Simulation summary

Crystal & Space group & Method & Atomic volume [Å3/atom] \\
\hline
monoclinic AlGa3In4N7P & Pm & GFN1-xTB (tight binding) & 15.9 \\